{"compound": "a layer of atomic O on the Ru(0001) surface", "system": "10.5 O atoms/nm²", "method": "r2SCAN+rVV10 on rescaled rev-vdW-DF2 geometries", "remark": "the same calculation in rev-vdW-DF2 missed its lab check on pure metals", "mean adsorption energy per O atom (O taken from gaseous H2O minus H2, negative if exothermic) [eV]": -0.21}
{"compound": "Al/Ru-terminated RuAl(110) surface covered by a layer of O atoms", "system": "10.5 oxygen atoms per square nanometer", "method": "RPBE on rescaled rev-vdW-DF2 geometries", "remark": "the same calculation in rev-vdW-DF2 missed its lab check on pure metals", "mean adsorption energy per O atom (O taken from gaseous H2O minus H2, negative if exothermic) [eV]": -0.29}
{"compound": "Si/Ti-terminated Ti5Si3(0001) surface covered by a layer of O atoms", "system": "4.2 oxygen atoms per square nanometer", "method": "BEEF-vdW on rescaled rev-vdW-DF2 geometries", "remark": "the same calculation in rev-vdW-DF2 missed its lab check on pure metals", "mean adsorption energy per O atom (O taken from gaseous H2O minus H2, negative if exothermic) [eV]": -2.04}